First-principles data

Calculations on a (001) film of Hf-Zr-Rh compound HfZr2Rh3 (about 15 Å thick, orientation given in the ordered crystal's axes, with iridium in place of the outermost rhodium) with optB86b-vdW yield a density of states within about 0.2 eV of the Fermi level of 0.495 states/eV per atom. Calculations on the Lu-Au-In compound Lu2Au2In (space group #127) with r2SCAN (remark: doubtful) yield a density of states within about 0.2 eV of the Fermi level of 0.524 states/eV per atom. Calculations on a (100) slab of yttrium zirconium arsenide (YZrAs) (space group #129) (film 4.1 angstroms in thickness) with AM05 yield a density of states within about 0.2 eV of the Fermi level of 1.629 states/eV per atom. With PBEsol, we obtain for a (010) slab of Ir-Ni-Cu-Al compound Ir2NiCu2Al5 (space group #38) (film 8.3 angstroms in thickness) a density of states within about 0.2 eV of the Fermi level of 0.340 states/eV per atom. Calculations on a (100) film of strontium platinum zinc germanide (SrPt2ZnGe) (about 9 Å thick, orientation given in the ordered crystal's axes, with iridium in place of the outermost platinum) with HSE12s (remark: doubtful) yield a density of states within about 0.2 eV of the Fermi level of 0.316 states/eV per atom. With r2SCAN, we obtain for a (110) slab of Ni-Zn-Al compound Ni4ZnAl3 (space group #123) (film 4.0 angstroms in thickness) (remark: doubtful) a density of states within about 0.2 eV of the Fermi level of 0.629 states/eV per atom. With r2SCAN, we obtain for a (100) slab of Zr-Mn compound Zr4Mn (space group #87) (film 11.7 angstroms in thickness) a density of states within about 0.2 eV of the Fermi level of 0.900 states/eV per atom. Calculations on a (110) film of barium palladium germanide (Ba3Pd2Ge4) (with a thickness of about 8 Å, orientation given in the ordered crystal's own axes) with r2SCAN yield a density of states within about 0.2 eV of the Fermi level of 0.634 states/eV per atom. Calculations on a (0001) slab of Mn-Co compound MnCo3 (space group #166) (film 3.9 angstroms in thickness) with HSE06 yield a density of states within about 0.2 eV of the Fermi level of 0.197 states/eV per atom, a spin polarisation near the Fermi level of -0.38 % and a largest spin moment on one atom of 4.035 μB. Calculations on a (100) slab of Rh-Pt compound Rh3Pt (space group #139) (film 9.5 angstroms in thickness) with BEEF-vdW yield a density of states within about 0.2 eV of the Fermi level of 1.827 states/eV per atom. With rev-vdW-DF2, we obtain for a (100) slab of titanium molybdenum silicide (TiMoSi4) (space group #12) (film 13.5 angstroms in thickness) a density of states within about 0.2 eV of the Fermi level of 0.535 states/eV per atom. With r2SCAN, we obtain for the (110) surface of MoIr (space group P4/mmm) (5.8 Å film) a density of states within about 0.2 eV of the Fermi level of 1.044 states/eV per atom. Calculations on the (101) surface of NiAu4 (space group I4/m) (10.0 Å film) with LDA yield a density of states within about 0.2 eV of the Fermi level of 0.605 states/eV per atom. With PBEsol, we obtain for the (001) surface of Ni5Cu6 (space group C2/m) (10.7 Å film) a density of states within about 0.2 eV of the Fermi level of 1.236 states/eV per atom. Calculations on a (001) slab of Rh2AsSb (space group #14) (film 8.7 angstroms in thickness) with PBEsol yield a density of states within about 0.2 eV of the Fermi level of 0.621 states/eV per atom. Calculations on a (10-10) slab of molybdenum vanadium carbide (MoVC2) (space group #164) (film 12.4 angstroms in thickness) with r2SCAN+D3(BJ)-ATM yield a density of states within about 0.2 eV of the Fermi level of 0.649 states/eV per atom. With PBEsol, we obtain for a (110) slab of Sr-Sn-Bi compound Sr2Sn2Bi (space group #65) (film 13.1 angstroms in thickness) a density of states within about 0.2 eV of the Fermi level of 0.463 states/eV per atom. With AM05, we obtain for a (110) slab of Fe-Pt-Pd-Ni compound Fe6PtPdNi2 (space group #99) (film 7.5 angstroms in thickness) a density of states within about 0.2 eV of the Fermi level of 0.966 states/eV per atom, a spin polarisation near the Fermi level of -62.52 % and a largest spin moment on one atom of 3.150 μB. Calculations on a (001) film of TiPSe (about 12 Å thick, orientation given in the ordered crystal's axes, with tellurium in place of the outermost selenium) with HSE06 yield a density of states within about 0.2 eV of the Fermi level of 0.219 states/eV per atom. With PBEsol, we obtain for a (001) slab of Sc2SbSe (space group #59) (film 6.9 angstroms in thickness) a density of states within about 0.2 eV of the Fermi level of 0.555 states/eV per atom. With LDA, we obtain for a (010) slab of nickel aluminum phosphide (Ni2AlP) (space group #14) (film 8.2 angstroms in thickness) a density of states within about 0.2 eV of the Fermi level of 0.535 states/eV per atom. With HSE06, we obtain for a (100) slab of Ti-Al-Sn compound Ti5AlSn2 (space group #140) (film 10.5 angstroms in thickness) a density of states within about 0.2 eV of the Fermi level of 0.910 states/eV per atom. Calculations on the (001) surface of InSnSe3 (space group P-1) (21.6 Å film) with r2SCAN yield a density of states within about 0.2 eV of the Fermi level of 0.215 states/eV per atom. With HSE06, we obtain for a (110) slab of Ta-Co compound TaCo (space group #63) (film 12.7 angstroms in thickness) a density of states within about 0.2 eV of the Fermi level of 0.629 states/eV per atom.